Computed values

The reaction O-H* + SiMe2Cl2 → O-SiMe2Cl* + HCl (first ligand exchange) on α-cristobalite SiO2(101) surface with 4.9 single silanol groups/nm² (simulation cell of area 1.63 nm²) was studied in rev-vdW-DF2//r2SCAN+rVV10 (remark: not checked against measurements), where its adsorption energy E_ads of the reactant (negative = exothermic) equals -0.50 eV, its reaction energy from separated reactants to separated products equals -0.29 eV, its overall reaction energy at the most favourable site found (isolated reactants → isolated products) equals -0.46 eV, its energy of reaction with all products still adsorbed, relative to the isolated reactants equals -0.51 eV and its desorption energy of the gas-phase product equals 0.22 eV.

a vacuum-separated HfO2 (010) slab containing 5 cation planes and constructed from the antipolar orthorhombic structure (space group Pbca) (orientation given in the axes of a 10.0 × 5.2 × 5.0 Å cell, both faces clean) was studied in PBEsol on r2SCAN+rVV10 geometries (remark: not checked against measurements; it may have no barrier to the lower form; only metastable), where its γ_surf (mean of both faces) equals 1.82 J/m2, its energy above the bulk monoclinic (P21/c) polymorph equals 612.4 meV per cation and its magnitude of the vacuum-level step across the film equals 0.00 eV.

Within r2SCAN on HSE06 geometries, a magnesium-for-aluminum substitution complexed with a titanium-for-aluminum substitution (Mg_Al–Ti_Al) in wurtzite AlN (charge +1, spin 1/2, about Cs symmetry, nucleus: N with 4 Al at 1.89 to 1.90 Å, 2.91 Å from the atom with the most spin) is found to have a ¹⁴N NQCC of 0.42 MHz and a net spin within the atom's Voronoi cell of 0.065 electrons.

An O atom (neighbours Ga at 1.86 Å (which has 4 O), Ga at 1.86 Å (4 O), Ga at 1.97 Å (4 O); 2.4 Å from the defect) at an O vacancy (charge 0; the missing O was bonded to 3 Ga; nearest metals Ga at 1.4 Å, Ga at 1.6 Å, Ga at 2.0 Å, Ga at 2.8 Å and Zn at 3.1 Å) in amorphous Ga-Zn-O with Ga:Zn = 5:1 was studied in HSE06 on r2SCAN geometries (remark: such values missed their lab check; a learned potential made the glass), where its C_Q(¹⁷O) equals 5.96 MHz and its electric field gradient asymmetry parameter equals 0.88.

InAlP2 (P-4m2) with Si on 12.5% of the In sites (1.4×10²¹ cm⁻³) (ordered alloy, periodic array of neutral dopants, at the undoped r2SCAN lattice, no spin-orbit coupling) was studied in TASK on r2SCAN geometries (remark: not checked against measurements; the band is ill-defined at some k-points), where its relative band velocity at E_F (doped/undoped, with the dopant-array band-folding correction) equals 0.99, its Bloch character of the unfolded band at the Fermi energy equals 85 %, its Si-projected weight of the band at E_F equals 9.3 % and its replaced-atom character of the undoped band at the Fermi surface equals 5.4 %.

Within r2SCAN+rVV10, a ferroelectric Pca2_1 Hf0.5Zr0.5O2(001) film sandwiched between Pd(110) electrodes under short-circuit conditions (film of 8 cation layers, cation-ordered alloy, lattice-matched fcc Pd, sharp interfaces and one domain, cubic fluorite as the P = 0 reference, at the interface from which the polarization points into the film) (remark: not checked against measurements; an electrode reconstructed) is found to have an area-normalised count of contacts from film hafnium to electrode palladium of 10.1 per nm², a shortest Hf(film)–Pd(electrode) distance of 3.43 angstrom and an avg. contact length, film Hf to electrode Pd of 3.59 angstrom.

Within rev-vdW-DF2, an ordered monolayer of the alkyne C8H6 (R-C≡CH → RCC* + ½ H2, R = phenyl) on bare RuAl(110) (3.99 molecules per nm², 2 per cell) (remark: this kind of calculation missed its lab check; r2SCAN+rVV10's magnetism here may be an artefact; such changes were mostly too negative) is found to have a work function change upon coating of -1.20 eV.

gaseous MnCp(CO)2(OH2)⁺ (doublet, cation of: aquadicarbonyl(cyclopentadienyl)manganese) was studied in ωB97X-D3(BJ), where its Hirshfeld partial charge on manganese equals 0.15 e, its net Hirshfeld charge on the C₅H₅ ligand equals 0.31 e, its q_Hirshfeld per CO ligand equals 0.12 e, its Hirshfeld group charge of the coordinated H₂O equals 0.30 e, its unpaired spin population on manganese from Hirshfeld analysis equals 0.97 and its cyclopentadienyl ligand spin population from Hirshfeld analysis equals 0.00.